Simulation summary

The (010) surface of Ta2Ti3C5 (Immm) (4.4 Å film) was studied in DFT-PBEsol, where its density of states within about 0.2 eV of the Fermi level equals 0.422 states/eV per atom.

Within PET-OMAD-S (machine-learned potential), tetragonal BiScSe (P4/nmm) is found to have a formation energy of -1.07 eV per atom.

Sr4Mg2In6Al7Cd (Amm2) (middle pair) was studied in r²SCAN+rVV10 (remark: doubtful), where its interaction energy of the pair (negative for attraction) equals 0.109 eV.

orthorhombic MoYO3(100) surface (Pnma) (film thickness 11.8 Å) was studied in DFT (r2SCAN) (remark: not the ground state), where its net magnetic moment equals 0.60 μB per atom.

Within DFT-PBEsol, tetragonal IrTi2Si2(100) surface (P4/mbm) (film thickness 6.1 Å) is found to have a density of states within about 0.2 eV of the Fermi level of 0.697 states/eV per atom.

The point defect Al_Ni^0 in orthorhombic Al3Cu2NiHf2Sc (Amm2) (36-atom supercell, referenced to the pure elements) was studied in MS-B86bl (remark: doubtful: it includes the strain energy of another functional's geometry), where its formation energy equals 1.63 eV.

The point defect N_O in tetragonal plutonium oxyfluoride (P4/nmm) (site fraction 1/8) was studied in LDA+U (remark: doubtful), where its density of states within about 0.4 eV of the Fermi level equals 0.233 states/eV per atom and its spin polarisation near the Fermi level equals 100 %.

Ru substituting for Co (next to 10 Co and 2 Pd) in Co8Pd (I4/mmm) (1 in 24) was studied in DFT (LDA) (remark: doubtful), where its net spin moment of the cell equals 36.57 μB.